Simulation summary

compound  symmetry  system  method  remark  nearest-neighbor Ce-O distance (charge state +2) [Å]  magnitude of the Ce displacement from its lattice site for defect charge +2 [Å]
orthorhombic ZrO2  Pca2_1, No. 29  cerium atom occupying a zirconium lattice site  DD-RSH-CAM  this charge state isn't settled  2.10  0.19